Computed values

| Formula | Symmetry | System | Method | Remark | Conduction-band effective mass [m0] | experiment |
|---|---|---|---|---|---|---|
| SnGe$_3$Se$_4$ | #6 | - | GLLB-SC | - | 0.24 | - |
| La$_2$MnTi$_3$O$_{10}$ | #119 | - | PBEsol | - | 0.58 | - |
| Ga3AlN4 | Cm | - | LDA | - | 0.22 | - |
| GeSiO$_4$ | #65 | -0.8% strain applied along the [100] axis | GLLB-SC | - | 0.39 | - |
| PbGe$_3$Si$_2$N$_8$ | #6 | -2.4% strain applied along the [010] axis | PW91 | - | 0.35 | - |
| B$_3$NP$_2$ | #156 | - | PBEsol | - | 0.42 | - |
| CsCdIBr$_2$ | #123 | - | PBE | doubtful: the gap is so narrow that the bands may be inverted | 0.11 | - |
| MgZn$_7$O$_8$ | #6 | - | LDA | - | 0.18 | - |
| Cd$_5$Se$_2$Te$_3$ | #119 | at 2 GPa | PBEsol | - | 0.06 | - |
| KAlF$_4$ | #65 | - | PBE+D4 | - | 0.58 | - |
| cubic PbTiO$_3$ | - | - | PBEsol | doubtful | 0.66 | - |
| MoSeTe | #186 | - | r2SCAN | - | 0.50 | - |
| PbSrSn2O6 | Fm-3m | - | PW91 | - | 0.21 | - |
| cubic BaTiO$_3$ | - | (111)-plane biaxial strain: +1% | PBE | - | 0.61 | BaTiO3 (P4mm): electron mass = 6.5 m_e (n-type) |
| Ge$_2$ZrTiO$_6$ | #107 | - | PBEsol | - | 0.43 | - |
| BaAl$_2$SnO$_6$ | #155 | - | PBEsol | doubtful: the gap is so narrow that the bands may be inverted | 0.18 | - |
| Ag$_4$AlVO$_6$ | #22 | - | PBE | doubtful: the gap is so narrow that the bands may be inverted | 1.00 | - |
| GeWO5 | I4mm | - | PBEsol | - | 1.10 | - |
| HfZrS$_4$ | #10 | (100)-plane biaxial strain: -2% | PBE+D3(BJ) | doubtful | 0.45 | - |
| ScGaO$_3$ | #12 | -2% strain applied along the [100] axis | PBE | - | 0.45 | - |
| SrAl$_2$HfO$_6$ | #121 | - | LDA | - | 1.11 | - |
| CdZnHf$_4$O$_{10}$ | #38 | - | LAK | - | 0.49 | - |
| Mg$_4$Zn$_3$O$_7$ | #160 | at 8 GPa | PBEsol+D3 | - | 0.32 | - |
| Mg$_2$TiSiO$_6$ | #146 | - | PBEsol | - | 1.98 | - |
| Pb3CdS4 | R-3m | - | PBE | doubtful | 0.18 | - |
| GeSnBr$_2$I$_2$ | #160 | - | rev-vdW-DF2 | - | 0.36 | - |
| Sr2HfTiO6 | Pmm2 | - | r2SCAN | - | 1.34 | - |
| Mg$_6$S$_5$Se | #156 | - | PBEsol+D3 | - | 0.23 | - |
| GeSi$_7$C$_8$ | #156 | - | r²SCAN+rVV10 | doubtful: the result may have an error that comes from the set-up or the analysis | 0.36 | - |
| HfSn$_3$O$_8$ | #121 | at 10 GPa | r²SCAN+rVV10 | - | 0.27 | - |
| Cd$_2$ZnF$_6$ | #71 | at 3 GPa | PBE | - | 0.38 | - |
| SrBaZr$_2$O$_6$ | #123 | - | r²SCAN+rVV10 | - | 0.51 | - |